| Formula | Space group | System | Theory | Remark | Result |
|---|---|---|---|---|---|
| Hf1 O4 Zr1 | Pc | Ti at the Hf position, polar orthorhombic phase, Hf and Zr in alternate (001) planes, charge -2, spin 1, about C1 symmetry, nucleus: Ti with 7 O at 2.15 to 2.41 Å, part of the defect and with the most spin | HSE06 hybrid DFT | - | net spin on the atom (in its Voronoi cell) 1.636 electrons; net s spin on the atom (in its PAW sphere) 0.008 electrons; net p spin on the atom (in its PAW sphere) 0.010 electrons; net d spin on the atom (in its PAW sphere) 1.538 electrons |
| BH3 on Mo(110) with 7.1 preadsorbed F atoms per nm² | - | 1.12 nm² of surface per periodic cell | rev-vdW-DF2 | the layer rearranges into a higher form than its reference, and a lower one may exist | net Bader charge on the adsorbate -0.64 e; work function change on adsorption -0.19 eV; highest harmonic wavenumber of the adsorbate 2220 cm-1 |
| the aqueous cleavage of the Si-N bond of Si(OH)3-N(CH3)2 (a cluster model of SiCN) by H3PO4 | - | 3 further explicit waters, etchant at 1 mol/L, associative path | r2SCAN-D4/SMD//B3LYP-D4 | this method missed its lab check | Gibbs energy of the reactant complex relative to the separated reactants (25 °C) -40.9 kJ/mol; Gibbs energy of the first transition state relative to the separated reactants (Si-O forms, 25 °C) -21.9 kJ/mol; Gibbs energy of the intermediate relative to the separated reactants (adduct, 25 °C) -46.7 kJ/mol; Gibbs energy of the second transition state relative to the separated reactants (Si-N breaks, 25 °C) -19.4 kJ/mol; Gibbs energy of the product complex relative to the separated reactants (25 °C) -111.8 kJ/mol |
| monoclinic HfO2 | - | interstitial Co, μ_tot(q = +2) = 1 μB, μ_tot(q = +1) = 2 μB | HISS | a lower electronic state was found; such values missed their lab check | vertical emission energy if radiative (electron capture at charge +2) 1.49 eV; vertical photoionization energy (electron release from charge +1) 4.36 eV |
| P21/c ZrO2 co-doped with 6.25% Nb on the cation sublattice and 3.12% N on the anion sublattice | - | σ = 0, single SQS configuration, Zr30Nb2O62N2 | HSE06 hybrid DFT | - | mean static permittivity (at fixed strain) 20.3; lowest principal static permittivity (at fixed strain) 16.4; middle principal static permittivity (at fixed strain) 21.6; highest principal static permittivity (at fixed strain) 22.7 |
| Li and Ga co-doped wurtzite ZnO (8.33% and 8.33% of cation sites, respectively) | - | σ = 0, single SQS configuration, Zn40Li4Ga4O48 | DFT (PBEsol) | the same calculation in HSE06 missed its lab check | calculated band gap (counting any defect levels) 0.65 eV |
| substitutional Ru on the Al sublattice at the (211) twin boundary in θ-CuAl2 | - | 1 solute atom per 0.74 nm² | RPBE | not checked against measurements | segregation energy from a substitutional site in bulk CuAl2 (negative if bound) (most stable site) -1.05 eV |
| bond cleavage in gaseous SOF3⁻ yielding SF3⁻ and a neutral O atom | - | - | ωB97M-V//ωB97X-D3(BJ) | not checked against measurements | dissociation energy at 0 K 5.36 eV |
| cubic Sc2O3 | Ia-3 | Zr on Sc's site, in its lowest form at each charge | DD-r2SCAN | not checked against measurements | transition level above valence band (+1/-1) 5.84 eV; pressure coefficient of the transition level's height above the valence band (+1/-1) 14 meV/GPa; pressure coefficient of the transition level's depth below the conduction band (+1/-1) -6 meV/GPa |
| ionizing collision of an electron with a free AlCl2(SH) molecule producing AlCl(SH) + Cl⁺ + 2e | - | - | B2GP-PLYP-D3(BJ)//ωB97X-D3(BJ) | not checked against measurements | thermochemical threshold energy at 0 K 17.79 eV |
| Ir | Fm-3m | Hf on a lattice site | r2SCAN meta-GGA | - | Bader charge of Hf 1.85 e; magnetic moment of Hf 0.0 μB; relaxation volume 4.7 Å³; shortest Hf-Ir distance 2.74 Å |
| β-Ga2O3 (C2/m) with F on 2.78% of the O sites (1.6×10²¹ cm⁻³) | - | periodic array of neutral dopants, site beside 3 Ga (1 of them tetrahedral), at the undoped r2SCAN lattice, site symmetry m, no spin-orbit coupling | TASK on r2SCAN geometries | the same calculation in HSE06 missed its lab check; another form is close in energy, and other methods may prefer it | calculated change in the band gap (undoped host with as many electrons in jellium) -0.056 eV; rise of the absorption edge (undoped host with as many electrons in jellium) 1.247 eV; optical effective mass (undoped host with as many electrons in jellium) 0.490 m_e; unscreened plasma energy (undoped host with as many electrons in jellium) 2.11 eV |
| SiGe (F-43m) with B on 3.12% of the Ge sites (7.3×10²⁰ cm⁻³) | - | ordered alloy, periodic array of neutral dopants, at the undoped r2SCAN lattice, no spin-orbit coupling | LAK on r2SCAN geometries | not checked against measurements | shift of the valence band edge on doping (aligned at the host's cores) 0.067 eV; spectral weight kept by the valence band edge 99 %; share of the valence band edge on B 1.6 %; shift of the conduction band edge on doping (aligned at the host's cores) 0.049 eV; spectral weight kept by the conduction band edge 99 %; share of the conduction band edge on B 0.4 % |
| 4H-SiC | P63mc | interstitial W, 4H polytype, charge +1, spin 1/2, about C3v symmetry, nucleus: W with 6 C at 2.19 to 2.31 Å and 6 Si at 2.21 to 2.55 Å, part of the defect and with the most spin | PBEsol on HSE06 geometries | transition-metal guests' couplings missed their lab check; the orbital term is left out, and may be large; the isotropic part lacks core polarization | axial ¹⁸³W hyperfine coupling b (A∥ = a + 2b) 16.8 MHz |
| Ruddlesden-Popper Sr2TiO4 with 2 Sr replaced by La and 2 Ti replaced by Al per 4 formula units | - | lowest arrangement found, stress-free, space group Pmma, the ideal Ruddlesden-Popper cell's axes a ≤ b | r2SCAN+rVV10 | not checked against measurements | lattice constant a 3.794 Å; lattice constant b 3.794 Å; lattice constant c 12.650 Å; volume per formula unit 91.07 Å³; mean bond angle at the anions that join octahedra 172.6 degrees; largest deviation of a cell angle from 90° 0.1 degrees |
| a-Al2O3 with a surface OH coverage of 7.2 per nm² | - | reaction [C4H12NSi]* + Mo(PhEt)2 → [C4H12NSi]Mo(PhEt)* + PhEt (Mo(PhEt)2 = bis(ethylbenzene)molybdenum) at a full inhibitor layer of bis(dimethylamino)dimethylsilane (bound by SiMe2(NMe2)2 + H* → SiC4H12N* + C2H7N; 1.8 per nm²), less one molecule per cell,, cell footprint 1.11 nm² | HSE06-D3(BJ)//r2SCAN+rVV10 | not checked against measurements; one patch of a glass that a learned potential made; the slab has a lower form | reaction energy (from the separated reactants to the separated products) 1.62 eV |
| reaction Te(CF3)(g) + e⁻ → Te(g) + CF3⁺(g) + 2e⁻ | - | - | PBE0-D3(BJ)//ωB97X-D3(BJ) | not checked against measurements | thermochemical threshold energy at 0 K 11.19 eV |
| dissociative attachment (e + TaS → Ta + S⁻, gas phase) | - | - | PBE0-D3(BJ)//ωB97X-D3(BJ) | not checked against measurements; includes a large, rough spin-orbit shift; a ground state's spin is unsure; an atom's spin-orbit lowering may be too small | thermochemical threshold energy at 0 K 3.37 eV |
| bare W(110) as against amorphous SiO2 with 4.1 × 10¹⁴ OH/cm² | - | initial uptake of (cyclopentadienyl)trimethoxohafnium after the inhibitor acetylacetone (enol) (100 Pa; a full layer wherever it stays), precursor supplied at 10 Pa | transition-state theory on rev-vdW-DF2//r2SCAN+rVV10 (no better than guessing on published processes) | this method missed its lab check on sticking probabilities; first steps on ideal surfaces, not a film's selectivity; one patch of a glass that a learned potential made; the slab has a lower form; this approach missed its lab check on selectivity; uptake on W(110) is rough | log10 of the uptake rate on W(110) over that on SiO2 (150 °C) -20.4; log10 of the uptake rate on W(110) over that on SiO2 (250 °C) -18.3; log10 of the uptake rate on W(110) over that on SiO2 (350 °C) -15.9 |
| GaAs | F-43m | Zn on Ga's site at the Ga core of the 30° Shockley partial, Burgers vector 1/6⟨112⟩, line along ⟨110⟩, glide plane (111), core structure: glide set, with its core atoms paired along the line, one defect per 16.0 Å of line | HSE06 on r2SCAN geometries | not checked against measurements; includes the potential of a charged line, which depends on the cell | transition level above the bulk valence band (+1/-1, at the core) 0.82 eV |
| 2H-MoS2 | P63/mmc | interstitial P | DD-RSH-CAM | a lower state may be missing; this method missed its lab check on levels | emission width at 300 K (electron capture at charge 0) 0.17 eV |
| La_Hf–V_O pair at the 180° domain wall lying in the (100) plane of the polar o-phase (Pca2₁) of Hf0.5Zr0.5O2 | - | tetragonal distortion pattern reversed, polar layers aligned, cation layers alternating along c, charge state +1, defect pair at (0, 0, 0) and (-0.25, -0.25, 0.25) in the nonpolar parent cell, 3-fold coordinated O site, wall area 51 Å² per pair | PBEsol on r2SCAN+rVV10 geometries | not checked against measurements; uncorrected for its images' field, which can attract the wall | size of its energy difference between the two domains 0.008 eV |
| methylated amorphous SiO2 with 2.8 Si-CH3/nm² and 1.4 OH/nm² (model of SiOCH) | - | reaction O-H* + HfCpCl3 → O-HfCl3* + CpH (HfCpCl3 = trichloro(cyclopentadienyl)hafnium), 1.45 nm² periodic slab, gas held at 10 Pa | transition-state theory on optB88-vdW//r2SCAN+rVV10 | r2SCAN+rVV10 missed its lab check on sticking probabilities; one patch of a glass that a learned potential made; the slab may have a lower form; with estimated vibrations | log10 of the net rate per site in s⁻¹, ignoring competing reactions (150 °C) -3.6; log10 of the net rate per site in s⁻¹, ignoring competing reactions (250 °C) -3.3; log10 of the net rate per site in s⁻¹, ignoring competing reactions (350 °C) -3.1; log10 of the net rate per site in s⁻¹, ignoring competing reactions (450 °C) -2.9 |
| non-crystalline InGaZnO4 | - | O atom (bonded to 1 In, 1 Ga and 1 Zn; to 2 In, 1 Ga and 1 Zn without the defect; 3.79 Å from the defect) at interstitial H (charge +1; as a hydroxyl; nearest metals Zn at 2.5 Å, Ga at 2.5 Å, In at 2.6 Å, Zn at 2.6 Å and In at 2.9 Å) | r2SCAN meta-GGA | not checked against measurements; a learned potential made the glass; includes a lasting rearrangement of the glass; without the cell's charged background, about 0.2 eV higher per unit of positive charge; with the core hole its sign may differ | initial-state O 1s binding-energy shift (relative to its element's mean in the defect-free film) -0.26 eV; initial-state O 1s binding-energy shift (relative to the same atom without the defect) -0.16 eV |